Relaxed structures from a DFT study of interstitial O at the Σ7 (21-30) twin boundary in WC-type TaN

They can include metastable forms and reference structures, such as a clean host or a free molecule. Learned potentials proposed many of the starting structures, and made any amorphous part.

A slab (N104OTa104, net moment 2.3 μB), relaxed in r2SCAN with the first 28 atoms held:
209
Lattice="5.7695 7.7693 0 -5.7695 7.7693 0 0 0 38.08" pbc="T T F"
Ta -1.44 5.169 16.648
Ta 1.444 5.169 16.648
Ta -1.441 12.938 16.648
Ta 1.444 12.938 16.648
N -4.325 9.43 16.895
N -1.441 9.43 16.895
N 1.444 9.43 16.895
N 4.329 9.43 16.895
Ta 0.002 0.177 17.309
N 0.002 3.797 17.265
Ta -2.883 7.946 17.309
Ta 0.002 7.946 17.309
Ta 2.886 7.946 17.309
N -2.883 11.566 17.265
N 0.002 11.566 17.265
N 2.886 11.566 17.265
Ta -1.44 2.842 18.586
Ta 1.444 2.842 18.586
Ta -1.441 10.611 18.586
Ta 1.444 10.611 18.586
N -1.44 4.866 19.39
N 1.444 4.866 19.39
N -1.441 12.635 19.39
N 1.444 12.635 19.39
Ta -4.325 6.804 19.675
Ta -1.44 6.804 19.675
Ta 1.444 6.804 19.675
Ta 4.328 6.804 19.675
N -1.441 2.681 6.497
N 1.444 2.682 6.497
N -1.441 10.451 6.497
N 1.444 10.45 6.497
Ta -4.326 8.6 6.69
Ta -1.441 8.599 6.69
Ta 1.444 8.599 6.69
Ta 4.328 8.599 6.69
N -1.441 5.185 7.614
N 1.444 5.185 7.614
N -1.441 12.954 7.614
N 1.444 12.954 7.614
Ta 0.001 3.587 7.689
Ta -2.883 11.356 7.689
Ta 0.001 11.356 7.689
Ta 2.886 11.356 7.689
N -4.325 7.903 8.545
N -1.441 7.903 8.545
N 1.444 7.903 8.545
N 4.329 7.903 8.545
Ta -2.883 6.259 8.696
Ta 0.002 6.259 8.696
Ta 2.886 6.259 8.696
Ta 0.002 14.028 8.696
N -1.441 2.969 9.335
N 1.444 2.969 9.335
N -1.441 10.738 9.335
N 1.444 10.738 9.335
Ta 0.002 1.299 9.643
Ta -2.883 9.069 9.643
Ta 0.002 9.069 9.643
Ta 2.886 9.069 9.643
N -1.441 5.742 10.337
N 1.444 5.742 10.337
N -1.441 13.511 10.337
N 1.444 13.511 10.337
Ta -2.883 4.073 10.634
Ta 0.002 4.073 10.634
Ta 2.886 4.073 10.634
Ta 0.002 11.843 10.634
N -4.325 8.523 11.267
N -1.441 8.523 11.267
N 1.444 8.523 11.267
N 4.329 8.523 11.267
Ta -2.883 6.853 11.597
Ta 0.001 6.853 11.597
Ta 2.886 6.853 11.597
Ta 0.001 14.622 11.597
N -1.441 3.522 12.234
N 1.444 3.522 12.234
N -1.441 11.291 12.234
N 1.444 11.291 12.234
Ta 0.002 1.853 12.55
Ta -2.883 9.622 12.55
Ta 0.002 9.622 12.55
Ta 2.886 9.622 12.55
N -4.325 6.285 13.202
N -1.441 6.285 13.201
N 1.444 6.285 13.202
N 4.329 6.285 13.202
Ta -2.883 4.621 13.546
Ta 0.002 4.622 13.545
Ta 2.886 4.621 13.546
Ta 0.002 12.391 13.545
N -4.326 9.076 14.144
N -1.441 9.076 14.144
N 1.444 9.076 14.144
N 4.329 9.076 14.144
Ta -2.883 7.4 14.475
Ta 0.002 7.4 14.475
Ta 2.886 7.4 14.475
Ta 0.002 15.169 14.475
N -1.441 3.967 14.973
N 1.444 3.967 14.973
N -1.441 11.736 14.973
N 1.444 11.736 14.973
Ta 0.002 2.435 15.482
Ta -2.883 10.204 15.482
Ta 0.002 10.204 15.482
Ta 2.887 10.204 15.482
N -4.325 7.06 15.993
N -1.441 7.06 15.993
N 1.444 7.061 15.993
N 4.329 7.06 15.993
N -1.44 2.618 20.654
N 1.444 2.618 20.654
N -1.441 10.387 20.653
N 1.444 10.387 20.653
Ta -2.883 4.212 20.801
Ta 0.002 4.212 20.801
Ta 2.886 4.212 20.801
Ta 0.002 11.981 20.801
N -4.325 7.661 21.546
N -1.441 7.661 21.545
N 1.444 7.661 21.545
N 4.329 7.661 21.546
Ta 0.002 1.479 21.74
Ta -2.883 9.248 21.739
Ta 0.002 9.248 21.739
Ta 2.887 9.248 21.739
N -1.441 4.838 22.407
N 1.444 4.838 22.407
N -1.441 12.607 22.407
N 1.444 12.607 22.407
Ta -2.883 6.5 22.681
Ta 0.002 6.5 22.681
Ta 2.887 6.5 22.681
Ta 0.002 14.269 22.682
N -1.44 2.041 23.362
N 1.444 2.041 23.362
N -1.441 9.811 23.361
N 1.445 9.811 23.361
Ta 0.002 3.718 23.689
Ta -2.883 11.488 23.689
Ta 0.002 11.488 23.689
Ta 2.886 11.488 23.689
N -4.325 7.045 24.306
N -1.441 7.045 24.305
N 1.444 7.045 24.305
N 4.328 7.045 24.306
Ta 0.002 0.947 24.64
Ta -2.883 8.715 24.638
Ta 0.002 8.715 24.635
Ta 2.887 8.715 24.638
N -1.44 4.266 25.285
N 1.444 4.266 25.285
N -1.441 12.037 25.285
N 1.444 12.037 25.285
Ta -2.883 5.941 25.582
Ta 0.002 5.941 25.581
Ta 2.887 5.941 25.582
Ta 0.002 13.71 25.581
N -1.442 9.289 26.245
N 1.446 9.289 26.245
N -4.326 9.289 26.251
N 4.329 9.289 26.251
Ta 0.002 3.174 26.602
Ta -2.882 10.944 26.601
Ta 0.002 10.942 26.602
Ta 2.885 10.944 26.601
N -4.325 6.49 27.163
N -1.439 6.491 27.165
N 1.443 6.491 27.165
N 4.328 6.49 27.163
Ta 0.002 0.4 27.532
Ta -2.883 8.17 27.526
Ta 0.002 8.169 27.513
Ta 2.886 8.17 27.526
N -1.444 3.832 28.077
N 1.448 3.832 28.077
N -1.442 11.596 28.093
N 1.446 11.596 28.093
Ta 0.002 13.163 28.445
Ta -2.883 5.399 28.458
Ta 0.002 5.401 28.458
Ta 2.887 5.399 28.458
N -4.326 8.507 29.042
N -1.442 8.531 29.02
N 1.445 8.531 29.02
N 4.33 8.507 29.042
Ta -1.445 2.613 29.745
Ta 1.449 2.613 29.745
N -4.325 6.076 29.843
N 4.328 6.076 29.843
Ta -1.437 10.382 29.8
Ta 1.441 10.382 29.8
N -1.416 6.106 29.882
N 1.42 6.106 29.881
Ta -2.876 7.592 30.326
Ta 2.88 7.592 30.326
Ta 0.002 7.679 30.297
Ta 0.002 15.33 30.337
N 0.002 3.88 30.645
N -2.871 11.586 30.781
N 0.002 11.62 30.777
N 2.875 11.586 30.781
Ta -1.507 5.125 31.577
Ta 1.511 5.125 31.577
Ta -1.408 12.972 31.593
Ta 1.411 12.972 31.593
O 0.002 5.756 32.668
